First-principles data

Formula & Symmetry & Case & Theory & Work function Φ [eV] \\
\hline
WSi(110) & P4/nmm, no. 129 & 11.2 Å film & rev-vdW-DF2 & 4.8 \\
BaSrPd$_{2}$P$_{2}$(11$\bar{2}$0) & P$\bar{3}$m1, no. 164 & 4.1 Å film & WC & 2.0 \\
Mo$_{2}$VSe$_{6}$ & Cm, no. 8 & isolated sheet, 2 layers & rVV10 & 5.5 \\
Zr4TiZn5 & P4/mmm & (110) surface, 9.2 Å film & DFT (PBEsol) & 4.1 \\